First-principles data

When aqueous-phase [Ag(NO3)(OH)(H2O)]− (T-shaped, singlet, ligand bound by 1 O; ligand, in any protonation state: nitrate) is calculated with B3LYP-D4/C-PCM with 12 explicit outer waters, the mean length of the bonds between Ag and ligand O is 2.214 Å, the mean silver–oxygen distance for coordinated OH⁻ is 2.137 Å, the average Ag–O distance to the coordinated water molecules is 2.870 Å, the count of donated hydrogen bonds to outer-sphere water is 1 and the number of hydrogen bonds accepted from outer-sphere water molecules is 5.